First-principles data

Crystal  Space group  Case  Functional  Remark  Result
the gas-phase dissociation TiCl3(OSiH3)⁻ → TiCl3⁻ + SiH3O  -  -  ωB97M-V//ωB97X-D3(BJ)  not checked against measurements; unsure, as CCSD(T) disagrees  dissociation energy at 0 K 4.99 eV
rocksalt SnAs  -  at the r2SCAN equilibrium geometry  PBEsol  -  ballistic conductance per area (across the (001) plane) 0.705 ×10¹⁵ S/m²; ballistic conductance per area (across the (110) plane) 0.808 ×10¹⁵ S/m²; ballistic conductance per area (across the (111) plane) 0.854 ×10¹⁵ S/m²
bare Cu2O(111) surface  -  ordered monolayer of the thiol C10H5F17S (R-SH → RS* + H*, R = 1H,1H,2H,2H-perfluorodecyl, H* on a surface anion), grafting density 3.23 molecules/nm², 1 per simulation cell  rev-vdW-DF2  this kind of calculation missed its lab check; a non-stoichiometric surface may be more stable; includes a rearrangement of the surface  monolayer thickness (from the uncoated surface's top atom to the molecules', not counting H) 12.4 Å
amorphous SiO2 with 4.1 OH per nm²  -  reaction O-[C4H12NSi]* + Hf(OiPr)4 → O-Hf(OiPr)3* + [C4H12NSi]OiPr (Hf(OiPr)4 = tetraisopropoxohafnium) at a full inhibitor layer of bis(dimethylamino)dimethylsilane (bound by SiMe2(NMe2)2 + H* → SiC4H12N* + C2H7N; 2.1 per nm²), 1.45 nm² cell  optB88-vdW//r²SCAN+rVV10  not checked against measurements; one patch of a glass that a learned potential made; the slab has a lower form  reaction energy (from the separated reactants to the adsorbed products) -0.20 eV; reaction energy (from the separated reactants to the separated products) -0.44 eV
surface reaction CHCOH_ads → CCOH_ads + H_ads on single-crystal Ru(0001)  -  -  r²SCAN+rVV10//rev-vdW-DF2  the same calculation in rev-vdW-DF2 missed its lab check  activation barrier from the adsorbed reactant 0.73 eV; energy of the transition state relative to the gas-phase reactant -3.24 eV
HfO2  Pca21  interstitial B, in the growth that favours it most, with chemical potentials relative to the elements of -0.17 eV for B  r²SCAN with HSE06 band edges  a lower state may be missing; not checked against measurements  formation energy with Fermi level at valence band top (charge +3) -7.67 eV; formation energy with Fermi level at valence band top (charge +2) -3.31 eV; formation energy with Fermi level at valence band top (charge +1) 0.48 eV; formation energy with Fermi level at valence band top (charge 0) 4.85 eV; formation energy with Fermi level at valence band top (charge -1) 8.95 eV; formation energy with Fermi level in mid gap 1.45 eV
a-InGaZnO4 at a low density of 4.75 g/cm³  -  Zn atom (bonded to 4 O at 1.91 to 2.09 Å), defect-free, melt-quenched sample 7  r²SCAN with semicore states  such values missed their lab check; a learned potential made the glass; the sign means little, as η is near 1  quadrupole coupling C_Q of ⁶⁷Zn 24.9 MHz
gaseous Se(NHMe)2  -  name: bis(methylamido)selenium  ωB97X-D3(BJ)  -  Se-N distance (center to ligand) 1.826 Å; N-Se-N angle 106 degrees
gas-phase electron-impact dissociative ionization e + TaCl3 → TaCl2⁺ + Cl + 2e  -  -  ωB97M-V//ωB97X-D3(BJ)  not checked against measurements; a ground state's spin is unsure; spin-contaminated  thermochemical threshold energy at 0 K 12.68 eV
H2S on AlN(0001) with 75% of top Al sites capped by NH2 and 25% by NH3  -  molecularly adsorbed at 1.00 per nm²  r²SCAN+rVV10  the slab has an unscreened polarization field  deformation energy of the surface 0.02 eV; deformation energy of the adsorbate 0.01 eV; interaction energy of the deformed adsorbate and surface -0.30 eV; nonlocal dispersion term of the adsorption energy -0.11 eV; zero-point energy change on adsorption 0.05 eV; highest harmonic wavenumber of the adsorbate 2699 cm-1
gaseous GeMe3(OCH2CF3)⁻  -  doublet, anion of: trimethyl(2,2,2-trifluoroethoxy)germane  ωB97X-D3(BJ)  the ion is at best metastable  Hirshfeld charge on the Ge atom 0.22 e; least positive Hirshfeld charge on one methyl ligand -0.27 e; most positive Hirshfeld charge on one methyl ligand -0.20 e; Hirshfeld charge on the 2,2,2-trifluoroethoxo ligand -0.54 e; Hirshfeld spin population on the Ge atom 0.53; lowest Hirshfeld spin population on one methyl ligand 0.03
Re at the Σ19 (116)[1-10] symmetric tilt grain boundary in bcc Mo  -  energetically preferred site, 0.61 nm² of boundary area per solute atom  r2SCAN  -  shortest Re-Mo distance from the solute 2.54 Å; Bader charge of the Re solute -0.93 e; Voronoi volume of the Re solute 14.5 Å³